Within r2SCAN, Ta2V4O9 (space group #165) (temperature: 300) (remark: without scattering by spins) is found to have a lattice contribution to the thermal conductivity at 300 K, maximized over direction (Boltzmann equation, r2SCAN functional) of 10.30 W/m-K, a lattice contribution to the thermal conductivity at 300 K (directional average, single isotope per element, r2SCAN + BTE) of 10.15 W/m-K, a r2SCAN phonon thermal conductivity in the a direction at 300 K from Boltzmann transport theory of 10.30 W/m-K, a lattice thermal cond. κ_latt ∥ b (T = 300 K, r2SCAN, Boltzmann eq.) of 10.30 W/m-K and a κph ∥ c (300 K, BTE, r2SCAN) of 9.75 W/m-K.
Y2GeO5 (space group #15) was studied in r2SCAN, where its lattice contribution to the thermal conductivity at 300 K, maximized over direction (Boltzmann equation, r2SCAN functional) equals 3.37 W/m-K.